{"formula": "WMo₂O₈", "case": "neutral W-on-Mo antisite in a sheet, relative to the pure elements, supercell of 33 atoms", "xc": "optPBE-vdW", "remark": "doubtful: it includes the strain energy of another functional's geometry", "formation energy [eV]": -0.14}
{"formula": "Rb₈K₄As₃P", "sg": "Imm2", "xc": "HSE06 hybrid DFT", "energy of mixing from Rb2KAs and Rb2KP in the P63/mmc structure [meV/atom]": 0.667}